DFT results

Within rev-vdW-DF2, loss of the cyclo-C(CH2CH2)CHCHCHCHCH ligand from Ru(cyclo-C(CH2CH2)CHCHCHCHCH)(CH2CHCHCH2)* to the Ru(10-15) surface, leaving Ru(CH2CHCHCH2)* (remark: the barrier may be too low, as DFT didn't follow the whole path) is found to have a Ru–C distance in the transition state, breaking bond of 3.12 Å, a transition-state imaginary-mode wavenumber with immobile slab atoms, sign dropped of 135 1/cm, a transition-state net Bader charge of the adsorbate of -1.04 e and a ZPE difference between transition state and initial state of -0.06 eV.

Within rev-vdW-DF2, the reaction Ru(acac)2(CO)2* → Ru(acac)2(CO)* + CO* on Ru/Si-terminated CsCl-type RuSi(110) (acac: acetylacetonate) is found to have a Ru–C distance in the transition state, breaking bond of 2.35 Å, a transition-state imaginary-mode wavenumber with immobile slab atoms, sign dropped of 20 1/cm, a transition-state net Bader charge of the adsorbate of -0.35 e and a ZPE difference between transition state and initial state of -0.03 eV.

the elementary step RuCl(CO)2* + * → RuCl(CO)* + CO* on Al-terminated RuAl(100) was studied in rev-vdW-DF2, where its Ru–C distance in the transition state, breaking bond equals 2.60 Å, its transition-state imaginary-mode wavenumber with immobile slab atoms, sign dropped equals 89 1/cm, its transition-state net Bader charge of the adsorbate equals -2.65 e and its ZPE difference between transition state and initial state equals -0.04 eV.